Computed values

Task: estimate the SevenNet-l3i5 (machine-learned potential) result for orthorhombic HfTa3O8 [Cmmm, no. 65].
Answer: G_H 31.93 GPa and modulus of elasticity (Hill average) 91.86 GPa

Task: estimate the PET-OMat-S (machine-learned potential) result for orthorhombic In2AlSbAs2 [Imm2, no. 44].
Answer: G_H 26.22 GPa, modulus of elasticity (Hill average) 66.69 GPa, ν_VRH 0.272, hardness (Vickers, empirical estimate) 3.959 GPa, longitudinal sound velocity v_l (polycrystalline) 4.117 km s⁻¹ and transverse wave speed c_T in a polycrystalline solid 2.305 km s⁻¹

Q: What does SevenNet-l3i5 (machine-learned potential) give for trigonal PbCdSb4O12 [P-31m, no. 162]?
A: The G_H is 42.43 GPa, the modulus of elasticity (Hill average) is 111.0 GPa, the C11 is 215.4 GPa, the C12 is 106.4 GPa, the C13 is 52.82 GPa and the C33 is 102.1 GPa.

Q: What does MACE-MPA-0+D3(BJ) (machine-learned potential) give for trigonal BiPTe2 [P3m1, no. 156] (same cell size and shape as BiAsTe2)?
A: The G_H is 14.72 GPa, the modulus of elasticity (Hill average) is 38.86 GPa, the C11 is 62.11 GPa, the C12 is 25.43 GPa, the C13 is 28.39 GPa and the C33 is 40.88 GPa.